Computed values

1. Y₁₁Nb₃O₂₄(-112) surface in P1, O termination above 3 O, from the bulk band edges: r2SCAN electron affinity 2.73 eV
2. Bi₂OS₂(010) surface in Cmc2₁, S termination above Bi, from the bulk band edges: HSE06 electron affinity 3.07 eV
3. Mg5CdS6 in C2/m, (111) surface, ending in Mg2S2 over MgCdS2, from the bulk band edges: r2SCAN electron affinity 2.83 eV
4. Sr₃Cu₂Sc₂O₅S₂(101) surface in I4/mmm, S termination above Cu, from the bulk band edges: r2SCAN electron affinity 1.19 eV
5. half-Heusler HfRhSb(111) surface, Hf termination above Rh, from the bulk band edges: r2SCAN electron affinity 2.58 eV
6. Sr₂CaO₃(10-11) surface in P-3m1, a half layer of Sr termination above O and Sr, from the bulk band edges: r2SCAN electron affinity -0.40 eV
7. ZnNi(CN)₄(100) surface in P4₂/mcm, a half layer of Zn termination above 2 N, from the bulk band edges: r2SCAN electron affinity 3.64 eV
8. ZnMn₂F₆(100) surface in P4₂/mnm, 3 F termination above ZnMn₂, from the bulk band edges: HSE06 electron affinity 3.46 eV
9. Hf2ZrN4 in Cmcm, (011) surface, ending in N over N, Hf, N, Zr and Hf, from the bulk band edges: HSE06 electron affinity 5.17 eV
10. monoclinic Cu₂GeS₃(010) surface in Cc, a half layer of Cu₂S₂ termination above CuGeS₂, from the bulk band edges: r2SCAN electron affinity 4.71 eV
11. Cs₂Mn(SO₄)₂·6H₂O(10-2) surface in P2₁/c, H termination above H and H, from the bulk band edges: r²SCAN+U electron affinity 0.80 eV
12. Y₆ZnGe₂S₁₄(10-10) surface in P3, S termination above S and Y, from the bulk band edges: r2SCAN electron affinity 3.77 eV
13. ZnFeAlO₄(110) surface in Imma, a half layer of Zn termination above FeAlO₄, from the bulk band edges: r²SCAN+U electron affinity 3.76 eV
14. Ag₂ZnZr₂F₁₄(100) surface in C2/m, F (out of AgF₃) termination above AgF₂ (out of AgF₃) and Zr, from the bulk band edges: r2SCAN electron affinity 7.33 eV
15. NaInS₂(01-12) surface in R-3m, S termination above NaIn, from the bulk band edges: r2SCAN electron affinity 4.57 eV
16. Gd₂Zn(SO₄)₂(TeO₃)₂(001) surface in P-1, Gd termination above O, from the bulk band edges: r2SCAN electron affinity 3.14 eV
17. Y₂Zr₈O₁₉(001) surface in P-4m2, O termination above Zr, O, O and Zr, from the bulk band edges: HSE06 electron affinity 4.69 eV
18. CaMnSi2O6 in C2/c, (010) surface, ending in 2 O over Ca, from the bulk band edges: HSE06 electron affinity 1.72 eV
19. BaSrZn₂O₂Se₂(10-10) surface in P3m1, a half layer of Zn₂O₂ termination above SrSe, from the bulk band edges: r2SCAN electron affinity 2.38 eV
20. HgCd3Te4 in P-43m, (110) surface, ending in HgCdTe2 over Cd2Te2, from the bulk band edges: r²SCAN+rVV10 electron affinity 4.72 eV
21. Rb₂Se₂(11-20) surface in P-62m, 2 Rb termination above Rb and 6 Se, from the bulk band edges: r²SCAN+rVV10 electron affinity 1.82 eV
22. tetragonal AgGaS₂(101) surface, Ag termination above S, from the bulk band edges: r2SCAN electron affinity 4.19 eV
23. scheelite HfGeO₄(001) surface, 2 O termination above HfGe, from the bulk band edges: r2SCAN electron affinity 3.06 eV
24. CuPt-ordered Ga₂AsP(01-18) surface, Ga₂AsP termination above Ga₂AsP, from the bulk band edges: HSE06 electron affinity 3.54 eV
25. Ag₂GaAlSe₄(101) surface in I-4, Ag termination above Se, Ag, Se and Al, from the bulk band edges: HSE06 electron affinity 4.11 eV
26. anticotunnite Li₂O(100) surface, Li termination above Li and 2 O, from the bulk band edges: HSE06 electron affinity -3.03 eV
27. Ru₂CrGe(111) surface in Fm-3m, a half layer of Ru termination above Cr, from the bulk band edges: HSE06 electron affinity 3.30 eV
28. CdZnS₂(30-1) surface in Cm, Cd₂Zn₂S₃ termination above S, from the bulk band edges: HSE06 electron affinity 4.18 eV
29. thiospinel CoRh2S4 in Fd-3m, (110) surface, ending in S over Rh, from the bulk band edges: r2SCAN electron affinity 4.89 eV
30. YSe2 in P21/c, (001) surface, ending in YSe2 over YSe2, from the bulk band edges: r2SCAN electron affinity 4.38 eV
31. La₃NbO₇(001) surface in Cmcm, La₂O₃ termination above 2 O, from the bulk band edges: HSE06 electron affinity 0.52 eV
32. Sr₆Rh₅O₁₅(10-11) surface in R32, a half layer of O termination above Sr, from the bulk band edges: r2SCAN electron affinity 3.36 eV